Within B3LYP-D4/C-PCM with no outer waters, [VOF<sub>2</sub>(H<sub>2</sub>O)<sub>3</sub>] (solvent: water) (distorted octahedral, S = 1/2) is found to have a bond distance R(V–F) of 1.881 Å, a V–O(oxo) bond distance of 1.595 Å, a d<sub>min</sub>(V–OH2) of 2.081 Å and a longest V–OH2 bond length of 2.415 Å.